Calculated properties

According to mTASK, a Ti_Al center in MnAl12 [Im-3] (1 of 24 replaced) has a density of states within about 0.4 eV of the Fermi energy of 0.320 states/eV per atom. At the PBEsol level, the (101) surface of Nb2Co2In [P4/mbm] (7.0 Å film) shows a surface energy of 2.3 J m⁻². At the r²SCAN+SOC level, a neutral In_Sb center in In2B2As3Sb [Cm] (simulation box of 48 atoms) shows a density of states within about 0.4 eV of the Fermi energy of 0.128 states/eV per atom. According to rev-vdW-DF2, Lu2ZrO5(001) surface [Cmcm] (10.7 Å slab) has an ionization potential (IP) of 4.8 eV.